Q: What does r²SCAN give for ScSi2 [C2/m, no. 12]?
A: The nearest-neighbour spacing d(Si–Si) is 2.29 Å and the closest Sc–Si contact distance is 2.77 Å.

Q: What does r²SCAN give for Y4ZnS2 [Cmcm, no. 63]?
A: The interband part of Im ε(ω) at a photon energy of 3 eV is 6.9 and the interband part of Im ε(ω) at a photon energy of 5 eV is 6.0.

Q: What does r2SCAN+rVV10 give for LaAuSb [P3m1, no. 156]?
A: The electronic density of states at the Fermi level N(EF) is 0.58 per eV per atom.

Q: What does r²SCAN give for Ba2Mg6Sn3 [P-62m]?
A: The average imaginary part of the interband relative permittivity (800–2500 nm) is 16.

Q: What does r²SCAN give for Pd2OF3 [Pm, no. 6]?
A: The average QTAIM atomic volume of Pd is 13.6 Å³, the average QTAIM atomic volume of O is 12.2 Å³ and the average QTAIM atomic volume of F is 12.6 Å³.

Q: What does r²SCAN give for SrPd3P [Cm, no. 8]?
A: The CIELAB lightness is 74, the colour parameter a* is 2, the CIE b* is -1 and the C* is 2.

Task: estimate the r²SCAN result for TaVFe [Imma, no. 74].
Answer: enthalpy of formation -0.1 eV atom⁻¹

Q: What does r2SCAN+rVV10 give for SnS2O6F2 [P21/c, no. 14]?
A: The electron effective mass me* at 22° from a is 1.0 m₀, the b-axis electron effective mass is 1.4 m₀ and the me* at 21° from [101] is 1.5 m₀.

Task: estimate the r²SCAN result for ZnCr2O7 [P21, no. 4].
Answer: b-axis hole effective mass 6.1 m₀, hole effective mass at 18 degrees from the crystallographic c direction 6.6 m₀ and effective mass of holes at 18° to the bc-plane normal 32 m₀

Q: What does r²SCAN give for TiV5Sn2 [P-4m2, no. 115]?
A: The main component Vzz of the EFG tensor at Ti is -1.67 ×10²¹ V/m², the ηQ(Ti) is 0.81, the absolute value of eQV_zz/h at the titanium nucleus is 9.97 MHz, the highest Ti NQR frequency is 1.99 MHz, the main component Vzz of the EFG tensor at Sn is -2.97 ×10²¹ V/m² and the ηQ(Sn) is 0.73.

Q: What does r2SCAN+rVV10 give for CsI4 [P21/c, no. 14]?
A: The nearest-neighbour spacing d(I–I) is 2.81 Å and the closest Cs–I contact distance is 3.81 Å.

Task: estimate the r2SCAN+rVV10 shifted to the HSE06 gap result for BaSr3Bi2O [I4mm, no. 107].
Answer: refractive index for 589 nm light polarised normal to the c axis 3.50 and refractive index along the c axis at 589 nm 3.46

Q: What does r²SCAN give for PtAg2Au5 [Pbam, no. 55]?
A: The average imaginary part of the interband relative permittivity (800–2500 nm) is 27.

Task: estimate the r²SCAN result for Ti2Co2IrPtZn2 [P-4m2, no. 115].
Answer: logarithmic volume derivative of the magnetic moment 1.57 and bulk modulus −V(∂P/∂V) 190 GPa

Task: estimate the r²SCAN result for NaLiCO3 [P-62m, no. 189].
Answer: hole eff. mass (ab plane) 4.4 m₀

Q: What does r²SCAN give for Pd7P3 [R-3, no. 148]?
A: The bulk modulus B is 163 GPa.